First-principles data

reaction Mo(N(CH3)2)4* → Mo(CH3NCH2)(N(CH3)2)3* + H* on Mo(110) precovered with 4.6 H per nm², 1.75 nm² surface supercell by harmonic transition-state theory on r2SCAN+rVV10//rev-vdW-DF2 (remark: the same calculation in rev-vdW-DF2 missed its lab check on clean surfaces' barriers; may be too fast, as any rise to the separated fragments isn't counted) → log10 kf(200 °C) in s⁻¹ 9.9, log10 kf(300 °C) in s⁻¹ 10.4, log10 kf(400 °C) in s⁻¹ 10.7, log10 of the probability of reaction per impinging gas molecule at 300 °C, provided the layer does not block it 0.0
metathesis reaction NbF5 + SiH2I2 → NbF4I + SiH2FI in the gas phase by r2SCAN-D4//ωB97X-D3(BJ) (remark: not checked against measurements) → enthalpy change from reactants to products at 298 K -13.4 kJ/mol
a-TiO2 (4.1 OH/nm²), reaction [C6H5N]H* + Ru(EtCp)2 → [C6H5N]Ru(EtCp)* + EtCpH (Ru(EtCp)2 = bis(ethylcyclopentadienyl)ruthenium) at a full inhibitor layer of aniline (bound by aniline + OH* → C6H6N* + H2O; 2.7 per nm²), less one molecule per cell,, 1.46 nm² surface unit cell by optB88-vdW//r2SCAN+rVV10 (remark: not checked against measurements; an unconfirmed saddle; one patch of a glass that a learned potential made) → ΔETS (vs. separated reactants) 0.89 eV, activation barrier from the adsorbed state 2.29 eV
H_i in a-InGaZnO4, charge +1, H bonded to an O whose neighbours are Zn at 1.94 Å, In at 2.15 Å, In at 2.30 Å, next O at 1.55 Å from the H by r²SCAN (remark: a learned potential made the glass; this method's wavenumbers just missed their lab check) → O-H stretching mode frequency (harmonic) 2718 cm^-1, O–H bond distance 1.016 Å, Bader net charge on hydrogen 0.62 e
single Si vacancy in the near-interface region of Si3N4 on (001)-oriented Si, 1.1 Å deep in the Si from interface 2, site with 2 N and 2 Si bonds by HSE (remark: one site in one model; one charge is only metastable; includes a wider rearrangement of the stack; not converged with the cell's size; this method missed its lab check) → ε(+2/+1) − E_VBM, Si 1.98 eV, (+2/+1) charge transition level below the CBM of Si -0.86 eV, (+2/+1) charge transition level above the a-Si3N4 VBM 3.41 eV, energy from the +2/+1 transition level up to the amorphous Si3N4 CBM 1.03 eV, ε(+1/0) − E_VBM, Si -0.54 eV, (+1/0) charge transition level below the CBM of Si 1.67 eV
diamond-cubic Ge in Fd-3m, interstitial As, charge -1 by HSE (remark: from a small supercell, whose images affect the defect strongly) → As–Ge distance (5th nearest Ge atom) 3.10 Å, bond-stretching force constant k between As and its 5th closest Ge atom 1.2 eV/Å², As–Ge distance (6th nearest Ge atom) 3.15 Å, bond-stretching force constant k between As and its 6th closest Ge atom 1.6 eV/Å², As–Ge distance (7th nearest Ge atom) 3.23 Å, bond-stretching force constant k between As and its 7th closest Ge atom 0.5 eV/Å²
amorphous In-Ga-Zn oxide (In:Ga:Zn = 2:1:1), O atom (bonded to 2 Ga and 2 Zn; 3.52 Å from the defect) at interstitial H (charge +1; as a hydroxyl; nearest metals Ga at 2.3 Å, In at 2.4 Å, Ga at 2.5 Å, Ga at 2.8 Å and In at 3.0 Å) by HSE06 on r2SCAN geometries (remark: such values missed their lab check; a learned potential made the glass; the sign means little, as η is near 1) → C_Q(¹⁷O) -2.98 MHz
aqueous cleavage of the Si-N bond of Si(NH2)2(OH)-NHSiH3 (a cluster model of silicon nitride) by water (helped by acetic acid), associative pathway, 3 additional explicit waters, etchant concentration 1 mol/L by r2SCAN-D4/SMD//B3LYP-D4 (remark: this method missed its lab check) → G(product complex) − G(separated reactants) at 25 °C -92.4 kJ/mol
diamond cubic Si in Fd-3m, Ge on Si's site next to interstitial N, charge -1, atom: N with 2 Si at 1.64 Å, part of the defect by HSE06 ΔSCF on r2SCAN geometries (remark: such values missed their lab check; one k-point can split like atoms by about 0.3 eV) → N 1s XPS chemical shift vs. N on the Si site (q = -1) -2.52 eV
rhodium aluminide in Pm-3m, cubic, freestanding 0.42-nm-thick (110)-oriented thin film, 2 ML thick by RPBE on rescaled r2SCAN geometries (remark: not checked against measurements) → E − E_bulk per atom at 0 K 0.718 eV per atom, surface excess energy based on nominal area at 0 K 1.79 J/m^2
substrate-free ZrO2 film with a thickness of 4 cation layers, cut parallel to the (001) plane of the polar Pca21 crystal, polar c axis, 2 O replaced by 2 F apiece on each surface per 27 Å² cell, faces labeled by the as-cut polarization by PBEsol on r2SCAN+rVV10 geometries (remark: not checked against measurements; the film left that phase as it relaxed, and what it became depends on the search) → excess energy normalised to surface area, averaged over both sides, taking the crystal and free HF and H2O at 0 K as zero -1.369 J/m^2, E_form referenced to monoclinic P21/c bulk and free molecular HF and H2O at 0 K -518.0 meV per cation, vacuum level offset ΔE_vac (positive polar face minus negative polar face) 0.00 eV
the gas-phase dissociation SiH2(OH2)⁻ (in loosely held pieces) → SiH(OH2)⁻ (as loosely held pieces) + H by ωB97M-V//ωB97X-D3(BJ) (remark: not checked against measurements) → fragmentation energy at 0 K 3.19 eV
2,2,6,6-tetramethyl-3,5-heptanedione (enol) adsorbed on α-cristobalite SiO2(101) with 2.4 OSiMe3 and 2.4 OH per nm², coverage 0.61 per nm², intact by rev-vdW-DF2//r2SCAN+rVV10 (remark: not checked against measurements; one of several forms of this termination) → adsorbate binding energy Eb (more negative = stronger binding) -0.72 eV
an isolated pair of neutral Rh and Lu atoms, lowest electronic state found by scalar-relativistic r2SCAN → gap from the lowest to the next electron configuration found with the atoms 0.4 Å apart 0.25 eV, gap from the lowest to the next electron configuration found with the atoms 0.45 Å apart 0.54 eV, gap from the lowest to the next electron configuration found with the atoms 0.5 Å apart 0.21 eV, gap from the lowest to the next electron configuration found with the atoms 0.6 Å apart 0.35 eV, gap from the lowest to the next electron configuration found with the atoms 0.7 Å apart 0.10 eV, gap from the lowest to the next electron configuration found with the atoms 0.8 Å apart 0.04 eV
a-In-Zn-O (cation ratio In:Zn = 2:1), O atom (bonded to 3 In and 1 Zn at 2.02 to 2.24 Å), no defects, quench #1 by r2SCAN with semicore states (remark: such values missed their lab check; a learned potential made the glass) → C_Q(¹⁷O) -2.07 MHz
the reaction MoF* → Mo* + F* on Si-terminated hexagonal MoSi2(10-11) by rev-vdW-DF2 (remark: this method missed its lab check; the saddle has no imaginary mode on a rigid slab; an earlier saddle may be higher) → activation energy from the adsorbed reactant 1.06 eV
amorphous indium gallium zinc oxide with an atomic ratio of In:Ga:Zn = 1:2:1, In atom (bonded to 6 O; 3.87 Å from the defect) at an O vacancy (charge +2; the missing O was bonded to 1 In and 2 Ga; nearest metals Ga at 2.1 Å, In at 2.4 Å, Ga at 2.5 Å, Ga at 3.2 Å and Ga at 3.4 Å) by LAK on r2SCAN geometries (remark: such values missed their lab check, which had only other elements; a learned potential made the glass) → indium-115 quadrupolar coupling C_Q -315 MHz
bare Ru(0001), reaction RuCp2 → C10H9Ru* + H* (by C-H scission; RuCp2 = bis(cyclopentadienyl)ruthenium) at a full inhibitor layer of (dimethylamino)trimethylsilane (bound by SiMe3(NMe2) → SiC5H14N* + ½ H2; 1.9 per nm²), 1.57 nm² cell by optB88-vdW//r2SCAN+rVV10 (remark: not checked against measurements; an unconfirmed saddle; the inhibitors move aside, over an unknown barrier) → ΔETS (vs. separated reactants) 0.04 eV, activation barrier from the adsorbed state 0.71 eV, inhibitor-induced shift in transition-state energy (inhibited minus uninhibited surface, each at its best site) 1.60 eV
rutile TiO2, (100) film strained 50% of the way to the lattice of RhO2, space group Pnnm, the ideal rutile cell's axes by DFT-LDA (remark: not checked against measurements) → lattice parameter a 4.531 Å, unit-cell edge length b 4.490 Å, unit cell parameter c 2.990 Å, formula-unit volume 30.42 Å^3
Sc-substituted rutile TiO2 (8-f.u. supercell, 2 Sc_Ti, 1 oxygen vacancy), most stable configuration found, (110)-oriented film, +2% in-plane biaxial strain, Imm2 symmetry, axes of the ideal rutile cell (a ≤ b) by r2SCAN+rVV10 (remark: this method missed its lab check; functionals disagree on whether it's polar; for one orientation of the dopants; r2SCAN+rVV10 missed a lab check of how strain shifts anatase's soft mode; undoped rutile TiO2 comes out much too soft) → frequency of the soft mode polarized along a 95 cm^-1, soft phonon frequency for polarization along b 95 cm^-1, soft-mode frequency (E ∥ c) 203 cm^-1, Δε_soft/ε_ion along a 0.79, soft-mode dielectric strength normalised to the sum over all polar phonons (E ∥ b) 0.79, proportion of the ionic dielectric response along c arising from the soft phonon 0.36
L12 PtCu3, r2SCAN lattice parameters and atomic positions by r2SCAN + Boltzmann transport with a constant relaxation time (remark: this method missed its lab check on Hall coefficients for a constant mean free path; the mean Hall coefficient's sign depends on the scattering that is assumed) → ordinary RH (295 K, B → 0) -0.483 ×10⁻¹⁰ m³/C
bare (001)-oriented monoclinic HfO2 surface, ordered monolayer of the carboxylic acid C11H5F17O2 (R-COOH → RCOO* + H*, R = 1H,1H,2H,2H-perfluorodecyl, H* on a surface anion), Γ = 2.53 molecules nm⁻², 2/cell by rev-vdW-DF2 (remark: not checked against measurements; includes a rearrangement of the surface) → monolayer formation energy per molecule from the uncoated substrate and the vapor (negative values favorable) -3.31 eV, grafting energy per unit area from the vapour onto the ungrafted surface (negative = favourable) -8.4 eV/nm²
the gas-phase reaction Mn(MeCp)(CO)3 + HF → MnF(CO)3 + MeCpH by transition-state theory on CCSD(T)//PBE0-D3(BJ) (remark: not checked against measurements; the saddle lies below the separated products; a large T1 diagnostic; the barrier from the reactants' complex may be much higher) → log10 of the reaction frequency per molecule (s⁻¹) in 100 Pa of co-reactant at 200 °C -17.5, log10 of the reaction frequency per molecule (s⁻¹) in 100 Pa of co-reactant at 300 °C -13.9, log10 of the reaction frequency per molecule (s⁻¹) in 100 Pa of co-reactant at 400 °C -11.4
a-Si3N4 with 4.3 NH2/nm² and 4.3 NH/nm², tetrakis(ethylmethylamido)hafnium adsorbed on a full inhibitor layer of acetic acid (bound by AcOH + NH2* → C2H3O2* + NH3; 4.3 per nm²), 1.16 nm² surface unit cell by transition-state theory on HSE06-D3(BJ)//r2SCAN+rVV10 (remark: not checked against measurements; crowded by its periodic images; one patch of a glass that a learned potential made; the slab has a lower form; with estimated vibrations) → Arrhenius Ea for molecular desorption at 250 °C 0.88 eV, log10 of the rate constant for non-dissociative desorption in s⁻¹ at 150 °C 10.0, log10 of the rate constant for non-dissociative desorption in s⁻¹ at 250 °C 12.0